First-principles data

CuInHfS3 (Cmcm, orthorhombic); r2SCAN + spin-orbit coupling; r2SCAN gap with the coupling 0.98 eV
LiTaIrGa (F-43m); DFT (r2SCAN); shear modulus 93.9 GPa; Young's modulus 243 GPa; Poisson ratio 0.29; density 13.1 g/cm³; hydrostatic bulk modulus 193 GPa; universal anisotropy index 1.3
Ba6Zn5Ga (Cmmm, orthorhombic); DFT (r2SCAN); states at the Fermi level per eV per atom of its element (Ba 5d) 0.75; states at the Fermi level per eV per atom of its element (Zn 3d) 0.004; states at the Fermi level per eV per atom of its element (Ga 4s) 0.044; states at the Fermi level per eV per atom of its element (Ga 4p) 0.84
CaNiMoO(PO4)2 (Pnma, orthorhombic); r2SCAN+U; volume 12.4 Å³/atom
Y4C7 (P2_1/c, monoclinic); DFT (r2SCAN); elastic constant (C44) 52.5 GPa; elastic constant (C55) 65.4 GPa; elastic constant (C66) 68.9 GPa; elastic constant (C15) -8.7 GPa; elastic constant (C25) -2.5 GPa; elastic constant (C35) 0.5 GPa
Sr2Co(SeO3)2Cl2 (P2_1/c, monoclinic); r2SCAN+U; elastic constant (C11) 117 GPa; elastic constant (C12) 41.2 GPa; elastic constant (C13) 42.6 GPa; elastic constant (C22) 88.7 GPa; elastic constant (C23) 46.7 GPa; elastic constant (C33) 72.6 GPa
ReNCl4 (I4, tetragonal); r2SCAN+rVV10; bulk modulus 17 GPa
BiScO4 (Cmmm, orthorhombic); hybrid DFT (HSE06); calculated least direct gap 1.75 eV; calculated band gap with spin-orbit coupling 1.80 eV; calculated least direct gap with spin-orbit coupling 1.80 eV
SrMgPH (R-3m, rhombohedral); DFT (r2SCAN); electron density of states mass 2.8 m_e; effective density of conduction states at 300 K 1.2e+20 per cm³; distance to the next conduction band 0.50 eV; hole mass 0.92 m_e; hole density of states mass 0.83 m_e; effective density of valence states at 300 K 1.9e+19 per cm³
K3Co2PaO6 (C2/m); r2SCAN+U; nearest neighbours (Co–O) 2.18 Å; nearest neighbours (Pa–O) 2.19 Å; nearest neighbours (K–O) 2.65 Å
orthorhombic antiperovskite Ca3PN; DFT (r2SCAN); hole mass (along b) 0.79 m_e; hole mass (along a) 0.83 m_e; hole mass (along c) 0.97 m_e
Na2LiBiMg2O6 (C2/m, monoclinic); DFT (r2SCAN); volume 11.1 Å³/atom